DFT results

Task: estimate the DFT (r2SCAN) result for CoNiCu3(11-20) in R3m (film 6.2 angstroms in thickness).
Answer: electronic DOS in a window of about ±0.2 eV centered on the Fermi energy 0.597 states/eV per atom, spin polarization near EF -46.48 % and maximum local spin moment 2.113 Bohr magnetons

Q: What does BEEF-vdW give for Au6CuAl2(001) in Fmmm (film 12.4 angstroms in thickness) (remark: doubtful)?
A: The electronic DOS in a window of about ±0.2 eV centered on the Fermi energy is 0.325 states/eV per atom.

Q: What does DFT (r2SCAN) give for Hf2TaSi2(100) in P4/mbm (film 10.2 angstroms in thickness)?
A: The electronic DOS in a window of about ±0.2 eV centered on the Fermi energy is 0.663 states/eV per atom.

Task: estimate the HSE12s result for BaZnSn2 in Cmcm.
Answer: electronic DOS in a window of about ±0.2 eV centered on the Fermi energy 0.250 states/eV per atom

Q: What does SG4 give for TaNiGe(010) in Pnma (film 3.7 angstroms in thickness)?
A: The electronic DOS in a window of about ±0.2 eV centered on the Fermi energy is 0.973 states/eV per atom.

Q: What does DFT (PBEsol) give for PdGaF6(010) in P-1 (film 3.7 angstroms in thickness)?
A: The electronic DOS in a window of about ±0.2 eV centered on the Fermi energy is 1.929 states/eV per atom.

Q: What does hybrid DFT (HSE06) give for Y6Au5Sn(010) in Cmmm (film 15.2 angstroms in thickness)?
A: The electronic DOS in a window of about ±0.2 eV centered on the Fermi energy is 0.450 states/eV per atom.

Q: What does DFT (r2SCAN) give for Y2PdAs2(10-10) in P6_3mc (film 7.4 angstroms in thickness) (remark: doubtful)?
A: The electronic DOS in a window of about ±0.2 eV centered on the Fermi energy is 0.366 states/eV per atom.

Q: What does DFT-LDA give for CaRhSi(100) in P4/nmm (film 6.1 angstroms in thickness) (remark: doubtful)?
A: The electronic DOS in a window of about ±0.2 eV centered on the Fermi energy is 0.678 states/eV per atom.

Task: estimate the HSE03 result for La5SnTe4(110) in I4/m (film 14.4 angstroms in thickness).
Answer: electronic DOS in a window of about ±0.2 eV centered on the Fermi energy 0.488 states/eV per atom

Q: What does DFT (r2SCAN) give for CaYAgAl(110) in F-43m (film 7.7 angstroms in thickness)?
A: The electronic DOS in a window of about ±0.2 eV centered on the Fermi energy is 0.697 states/eV per atom.

Task: estimate the hybrid DFT (HSE06) result for La6RhCo in R-3.
Answer: electronic DOS in a window of about ±0.2 eV centered on the Fermi energy 0.822 states/eV per atom